La$_2$ScInO$_6$ [P2$_1$/c, No. 14]; r2SCAN+D3(BJ)-ATM; formation energy from the elements: -3.36 eV per atom
ScNi4Au [F-43m]; SCAN; electronic density of states near the Fermi level (within about 0.4 eV): 0.957 states/eV per atom
WPdNi4 [F-43m], neutral W vacancy, 24-atom cell; r²SCAN; electronic density of states near the Fermi level (within about 0.4 eV): 0.979 states/eV per atom
Zr2AlSi2 [Immm], (100) surface, 7.7 Å film; HSE; work function Φ: 4.23 eV
Ti$_2$TaMo$_6$ [C2/m, No. 12], (001) face, film 8.2 angstroms in thickness; MACE-MPA-0 (machine-learned potential); surface energy γ: 3.00 J/m^2
ditungsten trinitride [P6$_3$/mmc, No. 194], F$_{N}$ (6-fold site), F doping level: 4.17%; rVV10; electronic density of states near the Fermi level (within about 0.4 eV): 0.391 states/eV per atom
InAlBP$_3$ [Imm2, No. 44]; r²SCAN; K$_0$: 96 GPa
As2OSeS [No. 12]; r2SCAN+rVV10 (remark: doubtful: it includes the strain energy of another functional's geometry); energy of mixing ΔE$_{mix}$ (reference states: As$_2$OS$_2$ and As$_2$OSe$_2$, both in space group C2/m): -4.792 meV per atom
Ca3PbH2 [Cmcm], (110) surface, 13.9 Å film; LDA; work function Φ: 3.07 eV
Ti$_{10}$ZnSb$_5$ [C2, No. 5], Ti$_{Sb}^{×}$ (next to 10 Ti), vs. pure elements, 32 atoms/cell; PET-MAD-S 1.6 (machine-learned potential); formation energy: 2.17 eV
Pt$_7$Ag$_6$ [R$\bar{3}$m, No. 166]; r2SCAN+SOC (remark: doubtful); electronic density of states near the Fermi level (within about 0.4 eV): 0.488 states/eV per atom
Au$_2$AgInSb [P3m1, No. 156], (11$\bar{2}$0) face, film 6.4 angstroms in thickness; r²SCAN (remark: doubtful); electronic density of states near the Fermi level (within about 0.2 eV): 0.362 states/eV per atom
TiRu$_3$Al$_2$ [P$\bar{3}$m1, No. 164], (10$\bar{1}$0) face, film 11.1 angstroms in thickness; AM05 (remark: doubtful: it includes the strain energy of another functional's geometry); surface energy γ: 2.97 J/m^2
AgCuNiSn [P21/m]; MACE-MPA-0 (machine-learned potential); K$_0$: 100 GPa
Pt$_7$Ni$_2$ [P$\bar{3}$1m, No. 162], (11$\bar{2}$0) face, film 9.4 angstroms in thickness; GGA-PBEsol; magnetic moment: 0.34 μB/atom
ScHfN [P3m1], (11-20) surface, 4.8 Å film; HSE (remark: doubtful: it includes the strain energy of another functional's geometry); surface energy γ: 2.02 J/m^2